According to DFT-LDA, a Ru-on-Rh substitution (Ru_Rh) in tetragonal NiRh₂ScB (#123) (1 of 12 replaced) (remark: doubtful: it includes the strain energy of another functional's geometry) has a ΔE_sub of 0.87 eV.
At the rVV10 level, a Se-on-Cl substitution (Se_Cl) in monoclinic N₅S₅Cl (#15) (1 of 4 replaced) shows a ΔE_sub of 2.51 eV.
According to r²SCAN+D3(BJ)-ATM, a Si-on-Ga substitution (Si_Ga) in hexagonal Ga₂Cu₃Y (#194) (1 of 12 replaced) has a ΔE_sub of -0.28 eV.
At the r²SCAN+rVV10 level, a Sc-on-Ti substitution (Sc_Ti) in orthorhombic TiSiC₂ (#26) (1 of 8 replaced) shows a ΔE_sub of 0.91 eV.